r²SCAN gives PdAu (No. 187) an average DOS within approximately ±0.2 eV of the Fermi level of 0.576 states/eV per atom, a ⟨vF⟩ of 5.473 10⁵ m/s, a VRH shear modulus G of 41.91 GPa, an isotropic Young's modulus in the Voigt–Reuss–Hill (VRH) scheme of 116.2 GPa, an elastic stiffness constant C11 of 235.1 GPa and an elastic stiffness constant C12 of 147.0 GPa. GGA-PBEsol predicts that ordered FeSn0.5Ge0.5 (No. 225) has an average DOS within approximately ±0.2 eV of the Fermi level of 0.603 states/eV per atom, a ⟨vF⟩ of 2.085 10⁵ m/s, a VRH shear modulus G of 24.83 GPa, an isotropic Young's modulus in the Voigt–Reuss–Hill (VRH) scheme of 71.26 GPa, an elastic stiffness constant C11 of 304.4 GPa and an elastic stiffness constant C12 of 120.7 GPa.